DFT results

We ran PET-MAD-S 1.6 (machine-learned potential) on monoclinic MoWP3Sb [Cm, monoclinic] and found that its lowest q = 0 optical phonon frequency ν_opt (minus sign if imaginary) is 133.0 cm^-1.

When tetragonal Bi2SnSe4 [I-4m2, tetragonal] is calculated with PET-OMat-S (machine-learned potential), the lowest q = 0 optical phonon frequency ν_opt (minus sign if imaginary) is -79.03 cm^-1.

We ran GGA-PBEsol on tetragonal ordered BaSe0.5S0.5 [P4/mmm, tetragonal] (+3.6% biaxial strain in the (001) plane, other dimensions held) and found that its lowest q = 0 optical phonon frequency ν_opt (minus sign if imaginary) is 53.72 cm^-1.

When trigonal AlBaGeH [P3m1, trigonal] (-1.5% uniaxial strain along [0001]) is calculated with GGA-PBEsol, the lowest q = 0 optical phonon frequency ν_opt (minus sign if imaginary) is 110.0 cm^-1.